DFT results

formula & symmetry & method & remark & highest optical phonon frequency at Γ [1/cm] \\
\hline
TaRuPt4 & F-43m & SevenNet-0 (machine-learned potential) & without LO-TO splitting & 282 \\
hexagonal Bi$_2$CaGa$_2$ & P6$_3$/mmc, hexagonal & hybrid DFT (HSE06) & without LO-TO splitting & 247 \\
GaScB2N4 & I-4m2 & PET-OMAD-S (machine-learned potential) & doubtful: it relaxed to a cell whose proportions differ from the given one's by over 8%; without LO-TO splitting & 1570 \\
monoclinic Co$_4$NiPd & Cm, monoclinic & EAM (force field) & without LO-TO splitting & 293 \\